{"formula": "Ti2FePtSb2", "sg": "I-42d", "case": "at 600 K", "xc": "r²SCAN", "median free path ℓ of the phonons that carry heat [nm]": 40, "median velocity of the phonons responsible for heat conduction [km/s]": 2.6, "median heat-carrier lifetime [ps]": 13}
{"formula": "La2B4O9", "sg": "P-1", "case": "at 300 K", "xc": "r²SCAN", "median free path ℓ of the phonons that carry heat [nm]": 63, "median velocity of the phonons responsible for heat conduction [km/s]": 3.6, "median heat-carrier lifetime [ps]": 14}
{"formula": "BaCa4Cu2N4", "sg": "P4/ncc", "case": "at 300 K", "xc": "r²SCAN", "median free path ℓ of the phonons that carry heat [nm]": 27, "median velocity of the phonons responsible for heat conduction [km/s]": 2.4, "median heat-carrier lifetime [ps]": 13}
{"formula": "Sr3AgSbO6", "sg": "R-3c", "case": "at 600 K", "xc": "r²SCAN", "median free path ℓ of the phonons that carry heat [nm]": 4.4, "median velocity of the phonons responsible for heat conduction [km/s]": 2.3, "median heat-carrier lifetime [ps]": 1.6}
{"formula": "Ba3Mg2Sb4", "sg": "C2/m", "case": "at 300 K", "xc": "r2SCAN+rVV10", "median free path ℓ of the phonons that carry heat [nm]": 19, "median velocity of the phonons responsible for heat conduction [km/s]": 1.6, "median heat-carrier lifetime [ps]": 13}
{"formula": "Sr3MnTiO7", "sg": "I4mm", "case": "at 600 K", "xc": "r2SCAN+U", "median free path ℓ of the phonons that carry heat [nm]": 5.4, "median velocity of the phonons responsible for heat conduction [km/s]": 3.8, "median heat-carrier lifetime [ps]": 1.8}
{"formula": "MgMnTeO6", "sg": "P312", "case": "at 600 K", "xc": "r2SCAN+U", "median free path ℓ of the phonons that carry heat [nm]": 19, "median velocity of the phonons responsible for heat conduction [km/s]": 3.6, "median heat-carrier lifetime [ps]": 4.5}
{"formula": "Ca2Hf3S8", "sg": "C2/m", "case": "at 300 K", "xc": "r²SCAN", "median free path ℓ of the phonons that carry heat [nm]": 71, "median velocity of the phonons responsible for heat conduction [km/s]": 2.3, "median heat-carrier lifetime [ps]": 28}
{"formula": "ScNbNi2Sn2", "sg": "R3m", "case": "at 300 K", "xc": "r²SCAN", "median free path ℓ of the phonons that carry heat [nm]": 60, "median velocity of the phonons responsible for heat conduction [km/s]": 2.9, "median heat-carrier lifetime [ps]": 19}
{"formula": "alpha-P3N5", "sg": "C2/c", "case": "at 300 K", "xc": "r²SCAN", "median free path ℓ of the phonons that carry heat [nm]": 9.4, "median velocity of the phonons responsible for heat conduction [km/s]": 4.5, "median heat-carrier lifetime [ps]": 2.3}
{"formula": "chalcopyrite BeGeN2", "case": "at 600 K", "xc": "r²SCAN", "median free path ℓ of the phonons that carry heat [nm]": 78, "median velocity of the phonons responsible for heat conduction [km/s]": 4.5, "median heat-carrier lifetime [ps]": 15}
{"formula": "Ga3O3(PO4)", "sg": "R3m", "case": "at 600 K", "xc": "r²SCAN", "median free path ℓ of the phonons that carry heat [nm]": 14, "median velocity of the phonons responsible for heat conduction [km/s]": 3.4, "median heat-carrier lifetime [ps]": 4.1}